DFT results

Ni at the Σ9 (221)[1-10] symmetric tilt grain boundary in fcc Rh, substituting for Rh 3.6 Å from the boundary plane, one solute atom per 0.87 nm² | r²SCAN (remark: this method missed its lab check) | E_seg relative to a substitutional site in bulk Rh (negative if bound): -0.02 eV
aqueous-phase reaction of HF, aided by H3O⁺, with the silicon nitride model compound Si(NH2)3-NHSi(NH2)3 to break the Si–N bond, 1 M pre-complexed etchant, +3 explicit H2O, associative route, alternative to the lowest route found | PBE0-D3(BJ)/SMD//B3LYP-D4 (remark: this method missed its lab check; ωB97M-V's Si-N barriers are far below those from measured etch rates) | largest free energy barrier at 25 °C measured from the reactants or any preceding minimum: 58.9 kJ/mol
pair of neutral B and Co atoms in vacuum, lowest state found, referenced to the free atoms | scalar-relativistic ωB97M-V (remark: not checked against measurements) | interaction potential at an internuclear distance of 1.4 Å: -0.993 eV
TiN(111), with a full layer of O in the places of the next N, and H on one O in three, N atom (in C6H19N2Si, which has no bond to the surface; bonded to H, 2 C and Si; donating an H bond to O) of reacted SiMe2(NMe2)2 (turned into C6H19N2Si (with H from the slab, with no bond to the surface)), coverage 1.08 per nm² | r²SCAN ΔSCF on r²SCAN+rVV10 geometries (remark: its lab check passed, but had no case like this; an idealized termination; other products may be lower; the hole is probably overscreened in this small cell; a charge-transfer final state, so the main line may lie higher) | binding energy of the N 1s photoemission line (zero at the Fermi level, calibrated using one measured line): 402.10 eV | N 1s CLS relative to the substrate component: 4.88 eV | final-state contribution to the N 1s core-level shift relative to the substrate peak: 2.26 eV
amorphous HfO2 surface with an OH density of 6.7 nm⁻², reaction [C4H9S]* + HfI4 → I* + [C4H9S]HfI3 at a full inhibitor layer of butanethiol (bound by BuSH + OH* → C4H9S* + H2O; 3.3 per nm²), less one molecule per cell,, A = 1.19 nm² per cell | HSE06-D3(BJ)//r²SCAN+rVV10 (remark: not checked against measurements; in the adsorbed product the ligand only bridges to the surface; one patch of a glass that a learned potential made) | ΔE, separated reactants → adsorbed products: -1.98 eV
bulk ZnO (P63mc) in which aluminum occupies 6.25% of the zinc positions (impurity density 2.6×10²¹ cm⁻³), periodic neutral impurities, r2SCAN lattice of the undoped host, spin-orbit coupling neglected | r²SCAN (remark: not checked against measurements) | EF relative to the CB edge: 1.734 eV
monoclinic ZrO2 in P21/c, Co on Zr's site, net spin 4 μB at charge -1 and 3 μB at charge -2 | HISS (remark: such values missed their lab check) | free-to-bound emission linewidth at 0 K (electron capture in charge state -1): 0.58 eV
pair of neutral B and Lu atoms in vacuum, lowest-energy state found, zero impact parameter, as a function of c.m. collision energy | scalar-relativistic Hartree-Fock (remark: not checked against measurements) | minimum internuclear distance at a collision energy of 1 eV: 1.756 Å | minimum internuclear distance at a collision energy of 3 eV: 1.627 Å | minimum internuclear distance at a collision energy of 10 eV: 1.347 Å | minimum internuclear distance at a collision energy of 30 eV: 1.071 Å | minimum internuclear distance at a collision energy of 100 eV: 0.823 Å | minimum internuclear distance at a collision energy of 300 eV: 0.608 Å
2H-MoS2 (P63/mmc) with Nb on 12.5% of the Mo sites (2.3×10²¹ cm⁻³), bulk layered crystal, periodic array of neutral dopants, at the undoped r2SCAN+rVV10 lattice, no spin-orbit coupling | r²SCAN on r²SCAN+rVV10 geometries (remark: the same calculation in HSE06 missed its lab check; the band is ill-defined at some k-points) | free-hole optical mass m_opt: 0.929 m0 | unscreened plasma frequency: 1.85 eV
isolated Pt adatom on Al(111) | r²SCAN+rVV10 | shortest interatomic distance to Al at the equilibrium adsorption site (lowest in energy): 2.36 Å | height above the topmost atom of the clean surface at the most stable adsorption site: 1.62 Å | unsigned Hirshfeld spin moment of the adatom in its ground-state adsorption site: 0.00 μ_B | ΔE_hcp-fcc: 0.074 eV
bare Pt(111), reaction pyridine → C5H4N* + H* (by C-H scission), 1.07 nm² cell | r²SCAN+rVV10 (remark: its electronic state is in doubt) | dTS(C–H) of the bond cleaved in the reaction: 1.29 Å | lower bound for the imaginary normal-mode frequency of the first-order saddle point: 264 1/cm | zero-point correction to the activation energy measured from the separated reactants: -0.14 eV
amorphous In-Ga-Zn-O (In:Ga:Zn = 2:1:1), O atom (bonded to 2 In and 1 Zn; 2.65 Å from the defect) at an O vacancy holding one H (charge -1; as H on metal; the missing O was bonded to 2 In and 1 Ga; nearest metals In at 1.9 Å, Ga at 2.1 Å, In at 2.3 Å, Zn at 2.7 Å and Zn at 3.2 Å) | HSE06 on r²SCAN geometries (remark: such values missed their lab check; a learned potential made the glass; it may ionize in a larger cell; metals trap two of the electrons, and in HSE06 such forms are almost never as stable as charge +1) | ¹⁷O C_Q: 4.89 MHz
intact N2 molecule in the interstitial space of amorphous In–Ga–Zn oxide (In/Ga/Zn = 2/2/1), mean over positions adjacent to cavities, electron chemical potential at the CBM, measured from N2 gas | r²SCAN (remark: a learned potential made the glass; not checked against measurements; without dispersion) | E_f (q = 0): 0.84 eV
N2H4(ads) → NH2NH(ads) + H(ads) on Mo(110) at an O precoverage of 10.7 nm⁻², in-plane cell area 1.12 nm² | RPBE//rev-vdW-DF2 (remark: the layer has a lower arrangement that the search missed; the barrier may be too high, as the path starts above the reactants' lowest state) | ETS − EIS, with the adsorbed reactant as initial state: 1.19 eV | transition-state energy relative to that on the clean surface, both referenced to the gas phase: 0.46 eV
amorphous In-Ga-Zn-O (In:Ga:Zn = 4:2:3), Zn atom (bonded to 4 O; 3.49 Å from the defect) at an O vacancy holding two H (charge +2; as one H on metal and a hydroxyl; the missing O was bonded to 2 In and 2 Ga; nearest metals Ga at 1.8 Å, Ga at 2.2 Å, In at 2.4 Å, In at 2.5 Å and Zn at 3.5 Å) | HSE06 on r²SCAN geometries (remark: such values missed their lab check; a learned potential made the glass) | nuclear quadrupole coupling constant C_Q of ⁶⁷Zn: 18.8 MHz
NiAl in Pm-3m, freestanding nanowire (growth direction [111], diameter 1.07 nm), 38 atoms per unit cell, composition Al19Ni19 | PBEsol on rescaled r²SCAN geometries (remark: this method missed its lab check on elements' work functions) | work function: 4.72 eV
the reaction N2H4* → NH2NH* + H* on Ir(111) precovered with 7.8 NH per nm², 1.03 nm² cell | harmonic transition-state theory on RPBE//rev-vdW-DF2 (remark: the layer rearranges into a higher form than its reference, and a lower one may exist; the reactant is unbound in this method, so this means little) | log10 of the forward rate coefficient in s⁻¹ at 200 °C: 4.9 | log10 of the forward rate coefficient in s⁻¹ at 300 °C: 6.3 | log10 of the forward rate coefficient in s⁻¹ at 400 °C: 7.3
amorphous In-Ga-Zn-O (In:Ga:Zn = 4:1:1), In atom (neighbours O at 2.07, 2.11, 2.16 and 2.21 Å; H at 1.80 Å; nearest metal Ga at 3.03 Å; 1.6 Å from the defect) at an O vacancy holding two H (charge +2; as one H on metal and a hydroxyl; the missing O was bonded to 2 In, 1 Ga and 1 Zn; nearest metals In at 1.6 Å, Ga at 2.4 Å, In at 2.5 Å, Zn at 2.8 Å and In at 3.7 Å) | HSE06 on r²SCAN geometries (remark: such values missed their lab check, which had only other elements; a learned potential made the glass) | ¹¹⁵In C_Q: -198 MHz | quadrupolar asymmetry parameter ηQ: 0.47
bare W(110) versus amorphous Si3N4 with 4.3 NH2 and 4.3 NH per nm², initial uptake of tetrakis(ethylmethylamido)hafnium after the inhibitor aniline (100 Pa; a layer with a one-molecule gap in each cell wherever it stays), precursor at 10 Pa | transition-state theory on r²SCAN+rVV10 (no better than guessing on published processes) (remark: this method missed its lab check on sticking probabilities; first steps on ideal surfaces, not a film's selectivity; one patch of a glass that a learned potential made; the slab has a lower form; this approach missed its lab check on selectivity; uptake on W(110) may be too high) | log10 of the relative uptake rate on W(110) versus Si3N4 at 150 °C: 0.3 | log10 of the relative uptake rate on W(110) versus Si3N4 at 250 °C: 1.7 | log10 of the relative uptake rate on W(110) versus Si3N4 at 350 °C: 2.8
amorphous In-Ga-Zn-O (In:Ga:Zn = 5:1:3), In atom (neighbours O at 2.11, 2.11, 2.18, 2.22, 2.24 and 2.28 Å; nearest metal Zn at 3.13 Å; 4.56 Å from the defect) at interstitial H (charge 0; as H on metal; nearest metals Zn at 1.8 Å, In at 2.0 Å, In at 2.7 Å, Zn at 2.9 Å and Zn at 3.6 Å) | r²SCAN (remark: a learned potential made the glass; the structure isn't a minimum in HSE06; this form is never the stable one in HSE06) | s-channel spin population in the atom's projector augmented-wave sphere: -0.001 electrons | np↑ − np↓ within the atomic PAW sphere: 0.001 electrons | d-orbital spin population in the atom's PAW sphere: 0.003 electrons
amorphous oxide of In and Zn in the atomic ratio 1:3, Zn atom (bonded to 4 O; 3.90 Å from the defect) (the higher in shift of 2 such) at an O vacancy holding one H (charge -1; as H on metal; the missing O was bonded to 1 In and 3 Zn; nearest metals Zn at 1.5 Å, Zn at 2.0 Å, Zn at 2.1 Å, In at 2.1 Å and In at 3.5 Å) | r²SCAN (remark: not checked against measurements; a learned potential made the glass; it may ionize in a larger cell; metals trap two of the electrons, and in HSE06 such forms are almost never as stable as charge +1; without the cell's charged background, about 0.2 eV higher per unit of positive charge; with the core hole its sign may differ) | initial-state zinc 1s core-electron binding energy minus its mean value in the film without defects: 0.23 eV | initial-state Zn 1s core-level binding energy shift relative to the same atom in the defect-free structure: -0.09 eV
(110)-oriented W with a (2×1) superstructure of O in threefold hollows (one O per two surface W atoms), (dimethylamino)trimethylsilane adsorbed, A = 1.13 nm² per cell | optB88-vdW//r²SCAN+rVV10 (remark: not checked against measurements) | molecular adsorption energy, E(surface + molecule) − E(surface) − E(molecule): -0.89 eV
wurtzite AlN in P63mc, As-for-Al substitution, charge +2, atom: Al with 4 N at 1.86 to 1.97 Å, 3.2 Å from the defect | HSE06 ΔSCF on r²SCAN geometries (remark: such values missed their lab check, which had only other elements) | Al 2p core-level shift relative to the perfect crystal: 1.17 eV
monoclinic ZrO2, space group P21/c, doped with gallium (6.25% of cation sites) and containing 1.56% compensating oxygen vacancies, lattice-matched to the polar phase's (001) plane under +1% biaxial strain, own minimum-energy orientation, cation disorder from a single Zr30Ga2O63 SQS | PBEsol (remark: not checked against measurements) | shortest lattice parameter of the pseudocubic cell: 5.091 Å | second-longest pseudocubic lattice parameter: 5.175 Å | longest edge of the pseudocubic cell: 5.300 Å